Sc3InAl3N7 (space group No. 8) by GW (G₀W₀@PBE) => calculated max. energy gap near EF 2.571 eV, calculated HOMO-LUMO energy gap ΔEHL 2.571 eV
BaAu2SnS4 (space group No. 23) by DFT-r2SCAN => V/N 27 A^3/atom
SrMg5P4(11-20) surface (space group No. 164), 6.3 Å film by DFT-r2SCAN => surface formation energy 1.0 J/m2
La2Pd4ZnAl3 (space group C222), Ba substituting for La, 1 in 8 by DFT-PBEsol => density of states N(E) averaged over approximately EF ± 0.4 eV 0.687 states/eV per atom
plutonium monotelluride (space group No. 225), lutetium substitutional on plutonium, 1 in 16 by PET-OMat-S (machine-learned potential) => substitution energy 0.1 eV
OsO2Cl2, iodine substitutional on chlorine in a sheet, 1 in 8 by DFT-r2SCAN (remark: doubtful) => maximum atom-resolved spin moment 0.494 Bohr magnetons
La5Ga2(001) surface (space group No. 15), 8.7 Å film by DFT-r2SCAN (remark: doubtful: it includes the strain energy of another functional's geometry) => surface formation energy 0.8 J/m2
Y3AgZn2 (space group P4/mmm) by DFT (LDA) => density of states N(E) averaged over approximately EF ± 0.2 eV 0.994 states/eV per atom
ordered Au2Sn0.5Si0.5Sb (space group No. 74) by DFT-r2SCAN => V/N 22 A^3/atom
Y3SbO7 (space group No. 63), germanium substitutional on antimony, 1 in 4 by DFT (LDA) (remark: doubtful: it includes the strain energy of another functional's geometry) => substitution energy 0.2 eV
LaSnSe (space group I4/mmm), (100) surface, 8.4 Å film by DFT-HSE06 => density of states N(E) averaged over approximately EF ± 0.2 eV 0.386 states/eV per atom
silver chromium thiophosphate (space group No. 13), nanosheet, 1 layer by r2SCAN+rVV10 (remark: not the ground state) => CBM depth below vacuum 4.8 eV
Ta4Mn6NiAu (space group No. 164) by HSEsol => density of states N(E) averaged over approximately EF ± 0.4 eV 0.542 states/eV per atom, Ta2Mn3Au–Ta2Mn3Ni mixing energy (P63/mmc endmembers as reference) 6.666 meV/atom
A-type yttrium oxide(10-11) surface (space group No. 164), 16.6 Å film by DFT-PBEsol => surface formation energy 2.0 J/m2; vs observed: Y2O3 (cubic, Ia-3): mean surface energy 1.66 J/m² (surface enthalpy)
MgPd5Ag4 (space group No. 123) by DFT-r2SCAN => density of states N(E) averaged over approximately EF ± 0.2 eV 0.246 states/eV per atom
B20 nickel monosilicide, lead substitutional on nickel, 25% Pb by WC => density of states N(E) averaged over approximately EF ± 0.4 eV 0.508 states/eV per atom
Pb2CdS2Se(010) surface (space group No. 1), 4.2 Å film by GAM (remark: doubtful: it includes the strain energy of another functional's geometry) => surface formation energy 0.1 J/m2
CrGe2(001) surface (space group No. 62), 12.3 Å film by DFT-PBEsol => surface formation energy 2.1 J/m2
Ni2GeO4 (space group Fd-3m), Al substituting for Ni, 1 in 8 by PBEsol+DMFT => largest lasting magnetic moment of any d shell in the paramagnetic regime 1.882 Bohr magnetons, max. d-shell μ_inst 1.915 Bohr magnetons
CaMg2Au2 (space group No. 123), neutral vacant calcium site, 30-atom cell, from the pure elements by DFT-HSE06 (remark: doubtful: it includes the strain energy of another functional's geometry) => ΔEf 2.9 eV
Cs2MnCl6 (space group Fm-3m), (110) surface, 10.7 Å film by DFT-PBEsol => maximum atom-resolved spin moment 2.784 Bohr magnetons
delafossite ScAgO2(11-20) surface (space group No. 166), 9.6 Å film by r2SCAN+D3(BJ) => valence band maximum below the vacuum level 4.9 eV
Mg3Y2Au4(10-10) surface (space group No. 164), 12.3 Å film by r2SCAN+D3(BJ) (remark: doubtful: the cell's symmetry or starting geometry may have kept it from a lower structure) => work function Φ 3.2 eV
Ge2PtS2Te2 (space group No. 12), nanosheet, 3 layers by DFT-r2SCAN => CBM depth below vacuum 5.1 eV
Co2WSi2 (space group No. 139), titanium substitutional on tungsten, 1 in 5 by r2SCAN+rVV10+SOC (remark: doubtful: the average over energy may be far from the value at the Fermi level itself, and can even change the other way) => density of states N(E) averaged over approximately EF ± 0.4 eV 0.538 states/eV per atom
AuGeAs2 (space group No. 122) by DFT-HSE06 => density of states N(E) averaged over approximately EF ± 0.4 eV 0.358 states/eV per atom
Au2AgAl(110) surface (space group No. 123), 8.7 Å film by HISS (remark: doubtful) => density of states N(E) averaged over approximately EF ± 0.2 eV 0.276 states/eV per atom
NbTi2C3 (space group P-3m1), (10-10) surface, 8.0 Å film by rev-vdW-DF2 => work function Φ 4.2 eV
Ca2Ag7AuP4 (space group No. 6) by PET-MAD-S 1.6 (machine-learned potential) => bulk elastic modulus 79 GPa
ZrCl2I2 (space group No. 13), neutral vacant iodine site, 30-atom cell by r2SCAN+D3(BJ) => total magnetization of the cell 1 Bohr magnetons, maximum atom-resolved spin moment 0.334 Bohr magnetons
TlCdSbBr6(11-20) surface (space group No. 149), 3.6 Å film by r2SCAN+rVV10 => CBM depth below vacuum 4.3 eV
K2IrO4(001) surface (space group No. 12), 17.4 Å film by r2SCAN+D3(BJ) => total magnetic moment per atom 0.1 Bohr magnetons per atom